r2SCAN+rVV10 predicts that the reaction Zn(hfac)* + F* → Zn vacancy + ZnF(hfac)(g) at a top Zn atom (originally bonded to 4 F and 1 O) on fluorinated wurtzite ZnO(10-10) with 11.9 F/nm² (simulation cell with a 1.34 nm² cross-section parallel to the surface) (remark: not checked against measurements; the surface is metastable, as it has a lower form) has a ΔE_des of the etch product of 2.63 eV.
r2SCAN predicts that palladium on the silicon site in β-silicon nitride (#176) (net spin moment: 1 μB for charge +1, 2 μB for charge 0) (remark: the spin is unsure; such values missed their lab check) has an effective vibrational energy ħΩ of the charge +1 state along the +1/0 configuration coordinate of 27 meV, a reorganisation energy λ for q = 0, starting at the q = +1 equilibrium geometry of 0.55 eV, a Huang-Rhys parameter for charge state 0, from the relaxed geometry of charge state +1 of 13, an effective vibrational energy ħΩ of the charge 0 state along the +1/0 configuration coordinate of 31 meV and a luminescence band width at 0 K for capture of an electron by the defect with charge +1 of 0.43 eV.
B2GP-PLYP-D3(BJ)//ωB97X-D3(BJ) gives the polar dissociation of an isolated CoBr2 molecule to CoBr⁺ and Br⁻ by electron impact (remark: not checked against measurements) a thermochemical onset at 0 K of 8.90 eV.
transition-state theory on HSE06-D3(BJ)//r2SCAN+rVV10 predicts that the reaction [C4H9O3P]H* + Hf(NMe2)4 → [C4H9O3P]Hf(NMe2)3* + HNMe2 (Hf(NMe2)4 = tetrakis(dimethylamido)hafnium) at a full inhibitor layer of butylphosphonic acid (bound by BuPO3H2 + OH* → PC4H10O3* + H2O; 4.7 per nm²) on amorphous Ta2O5 surface with an OH density of 4.7 nm⁻² (1.27 nm² slab cell, gas phase at 10 Pa) (remark: not checked against measurements; an unconfirmed saddle; one patch of a glass that a learned potential made; the separated products may be too high; the slab has a lower form; with estimated vibrations) has a log10(net TOF / s⁻¹) at 150 °C, without competing reactions of -11.7, a log10(net TOF / s⁻¹) at 250 °C, without competing reactions of -10.3 and a log10(net TOF / s⁻¹) at 350 °C, without competing reactions of -9.3.